Task: estimate the HSE06 result for CsVSe2 (P-1).
Answer: computed smallest direct gap 1.77 eV

Task: estimate the PBEsol result for S2 Te1 Tm2 (Immm) (remark: 4f levels left out).
Answer: computed smallest direct gap 2.00 eV

Task: estimate the HSE06 result for ordered Cs$_{0.75}$K$_{0.25}$Cl (P4/mmm).
Answer: computed smallest direct gap 6.53 eV

Q: What does HSE06 give for K1 La3 P2 S2 (R$\bar{3}$m)?
A: The computed smallest direct gap is 1.47 eV.

Q: What does HSE06 give for RbPbF$_3$ (rubidium lead fluoride) (P2$_1$3)?
A: The computed smallest direct gap is 5.69 eV.

Task: estimate the HSE06+D3 result for Br5 Cl1 Ge1 Rb2 (I4mm).
Answer: computed smallest direct gap 1.80 eV, mass density 4.19 g/cc and decomposition energy ΔE$_d$ (compound minus competing phases) 4 meV per atom

Q: What does r2SCAN give for Ba2ThHfO6 (R-3)?
A: The computed smallest direct gap is 5.08 eV.

Q: What does HSE06 give for Au3 Cs1 Te2 (P$\bar{3}$m1)?
A: The computed smallest direct gap is 2.70 eV.

Q: What does HSE06 give for Al1 In1 Se4 Tl2 (I$\bar{4}$2m)?
A: The computed smallest direct gap is 1.12 eV.

Task: estimate the r²SCAN+rVV10 result for NaBa2GdTe4 (I4/mmm).
Answer: computed smallest direct gap 1.70 eV

Task: estimate the HSE06 result for Cs1 Ga1 S2 (I222).
Answer: computed smallest direct gap 4.01 eV

Task: estimate the HSE06 result for S1 Te2 (C2).
Answer: computed smallest direct gap 1.43 eV

Q: What does HSE06 give for In2 Li2 S5 Zn1 (P$\bar{1}$)?
A: The computed smallest direct gap is 1.79 eV.

Task: estimate the r²SCAN+U result for ZnMn(CO3)2 (R-3).
Answer: computed smallest direct gap 4.09 eV

Task: estimate the HSE06 result for Cs2 F6 Ge1 Mn1 (Amm2).
Answer: computed smallest direct gap 5.06 eV

Task: estimate the HSE06 result for TlVS3 (P63mc).
Answer: computed smallest direct gap 0.22 eV